Simulation summary

Calculations on a neutral O atom on N's site in GaN (0001) face covered with adsorbed hydrogen (H on 3 of every 4 surface atoms, 1.05 nm² slab cell) with r2SCAN+rVV10 (remark: this method missed its lab check; the polar slab has an unscreened field; the reference has a trapped carrier, so it depends on that one's depth) yield a segregation energy from the 6th to the 2nd atomic layer, negative if favorable of -1.03 eV and a layer-6-to-layer-4 segregation energy, negative values favour segregation of -0.39 eV.